Simulation summary

Q: What does RPBE on r2SCAN geometries give for the N recoil in Si3N4 (β-Si3N4 type, PKA site: off 3-fold axes, CN = 3 (Si), cell: 182 atoms, 0 K, recoil angle to [0001] ≈ 3°, to a PKA→neighbor bond vector = 34°, impact parameter b = 0.1 Å for N at 2.9 Å along the recoil direction, E_PKA = 20.6 eV, one trajectory) (remark: not checked against measurements)?
A: The trajectory maximum of E_pot − E_pot(perfect crystal) is 15.88 eV.

Task: estimate the r2SCAN+rVV10 result for ZnEt2 adsorbed on GaN(0001), with NH2 on three in four of the top Ga atoms and NH3 on the rest (adsorbed as the whole molecule, 0.95 per square nanometre) (remark: not checked against measurements; the slab has an unscreened polarization field).
Answer: adsorption energy E_ads (negative = exothermic) -0.58 eV

Q: What does RPBE//rev-vdW-DF2 give for the reaction SiH3SiH2* → SiH3* + SiH2* on Si-terminated C49-TiSi2(021) (axes a < c < b)?
A: The E_a from the adsorbed reactant is 0.47 eV.

Q: What does HSE06 on r2SCAN geometries give for an O atom (bonded to 2 In and 1 Ga; 3.88 Å from the defect) at an O vacancy (charge 0; the missing O was bonded to 3 In and 1 Ga; nearest metals In at 1.7 Å, In at 2.2 Å, Ga at 2.2 Å, In at 2.3 Å and Ga at 3.5 Å) in amorphous InGaZnO4 (remark: such values missed their lab check; a learned potential made the glass; it may ionize in a larger cell)?
A: The C_Q(¹⁷O) is 5.09 MHz.

Task: estimate the transition-state theory on r2SCAN+rVV10 result for the reaction Hf(NMe2)4 → C8H23HfN4* + H* (by C-H scission; Hf(NMe2)4 = tetrakis(dimethylamido)hafnium) at a full inhibitor layer of bis(dimethylamino)dimethylsilane (bound by SiMe2(NMe2)2 → SiC6H17N2* + ½ H2; 1.9 per nm²), less one molecule per cell, on bare Ru(0001) surface (1.57 nm² slab cell, gas phase at 10 Pa) (remark: not checked against measurements; an unconfirmed saddle; with estimated vibrations).
Answer: Arrhenius activation energy for reaction from the adsorbed state (250 °C) 0.25 eV, lg(A/s⁻¹) for the forward reaction of the adsorbed reactant, T = 250 °C 8.6, lg(k/s⁻¹) for the reaction starting from the adsorbed state, 250 °C 6.2, log10 of the back-reaction rate constant in s⁻¹ at 250 °C 3.0 and log10 of the reaction probability per impingement at T = 250 °C -2.5

Q: What does r2SCAN-D4//PBE0-D3(BJ) give for the gas-phase reaction Cr(C2H4)(CO)5 → Cr(CO)5 + C2H4 (remark: this method missed its lab check)?
A: The BDE at 298 K is 120.7 kJ/mol.

Q: What does rev-vdW-DF2//r2SCAN+rVV10 give for (cyclopentadienyl)tris(dimethylamido)hafnium adsorbed on a full inhibitor layer of butanoic acid (bound by nPrCOOH + OH* → C4H7O2* + H2O; 5.0 per nm²), less one molecule per cell, on amorphous HfO2 with 6.7×10¹⁴ OH/cm² (1.19 nm² supercell) (remark: not checked against measurements; one patch of a glass that a learned potential made)?
A: The adsorption energy for molecular (undissociated) adsorption, negative if favorable is -0.81 eV.

Q: What does rev-vdW-DF2//r2SCAN+rVV10 give for the reaction Hf(MeCp)2Me(OMe) → Hf(MeCp)2(OMe)* + Me* (Hf(MeCp)2Me(OMe) = methoxo(methyl)bis(methylcyclopentadienyl)hafnium) at a full inhibitor layer of butanal (bound by butanal → C4H7O* + ½ H2; 4.0 per nm²) on bare W(110) (1.48 nm² cell) (remark: not checked against measurements)?
A: The ΔE, separated reactants → adsorbed products is 1.40 eV.

Q: What does r2SCAN+rVV10 give for Si replacing B next to a vacant N site in a free-standing h-BN monolayer (remark: a lower bound, as the guest's own compounds aren't counted; not checked against measurements)?
A: The formation energy at q = 0 under boron-rich conditions with diamond-cubic silicon as the Si source is 4.79 eV and the formation energy at q = 0 under nitrogen-rich conditions with diamond-cubic silicon as the Si source is 4.79 eV.

Q: What does r2SCAN-D4//ωB97X-D3(BJ) give for the intermediate complex on the reactant side of the transition state for the gas-phase insertion NbBr5 + SiF2 → Nb(SiBrF2)Br4 (multiplicity = 1) (remark: not checked against measurements)?
A: The ΔH_298 with respect to the isolated reactants is -38.9 kJ/mol.

Task: estimate the LAK on r2SCAN geometries result for an O atom (bonded to 1 In and 2 Ga; 2.74 Å from the defect) at interstitial H (charge +1; as a hydroxyl; nearest metals Ga at 2.5 Å, Ga at 2.7 Å, In at 2.7 Å, In at 2.7 Å and Ga at 2.8 Å) in amorphous In-Ga oxide (In:Ga = 1:1) (remark: such values missed their lab check; a learned potential made the glass).
Answer: C_Q(¹⁷O) 5.85 MHz

Q: What does r2SCAN+rVV10 give for Ga:Hf0.5Zr0.5O2 in the antipolar Pbca phase, 6.25 cation% Ga, with compensating V_O on 1.56% of O sites (epitaxial constraint: polar phase (001), biaxial strain +1%, orientation of lowest energy for this phase, 1 SQS, Hf15Zr15Ga2O63) (remark: not checked against measurements)?
A: The smallest pseudocubic lattice constant is 4.965 Å, the pseudocubic lattice parameter b_pc, with a_pc ≤ b_pc ≤ c_pc is 5.077 Å and the longest pseudocubic lattice parameter is 5.296 Å.

Task: estimate the LC-ωPBE-D3(BJ)/SMD//B3LYP-D4 with no outer waters result for the aqueous conversion of [Ru(C4H4O6)(H2O)4]⁺ (octahedral, doublet, ligand bound by 1 alcohol O and 1 carboxyl O, protonated at alcohol O and carboxyl O) to [Ru(C4H5O6)(OH)(H2O)4]⁺ (octahedral, doublet, ligand bound by 1 carboxyl O, protonated at alcohol O ×2 and carboxyl O) (balanced by liquid water; ligand, in any protonation state: L-tartrate) (remark: not checked against measurements).
Answer: ΔG° at 25 °C 21.9 kJ/mol

Q: What does scalar-relativistic r2SCAN give for an isolated Ne⁰–Pd⁰ atom pair (energies in the center-of-mass system, collision at zero impact parameter, lowest state found) (remark: not checked against measurements)?
A: The apsis of the collision at 1 eV is 1.889 Å, the apsis of the collision at 3 eV is 1.666 Å, the apsis of the collision at 10 eV is 1.419 Å, the apsis of the collision at 30 eV is 1.189 Å, the apsis of the collision at 100 eV is 0.929 Å and the apsis of the collision at 300 eV is 0.696 Å.

Q: What does transition-state theory on optB88-vdW//r2SCAN+rVV10 give for the reaction O-H* + Ru(EtCp)2 → O-Ru(EtCp)* + EtCpH (Ru(EtCp)2 = bis(ethylcyclopentadienyl)ruthenium) at a full inhibitor layer of butanoic acid (bound by nPrCOOH + OH* → C4H7O2* + H2O; 3.4 per nm²), less one molecule per cell, on amorphous SiO2 with 4.1×10¹⁴ OH/cm² (1.45 nm² slab cell, gas phase at 10 Pa) (remark: not checked against measurements; one patch of a glass that a learned potential made; the separated products may be too high; the slab has a lower form; with estimated vibrations)?
A: The Arrhenius activation energy for product desorption into the gas phase at 250 °C is 1.26 eV and the log10(k_des/s⁻¹) of the gaseous product at 250 °C is 5.6.

Q: What does r2SCAN+rVV10//rev-vdW-DF2 give for the elementary step WF* + H* → W* + HF* on tetragonal WSi2(112) with Si termination (remark: this method puts whole depositions too far uphill)?
A: The reaction energy relative to isolated adsorbed species, without coadsorbate interactions is 2.82 eV.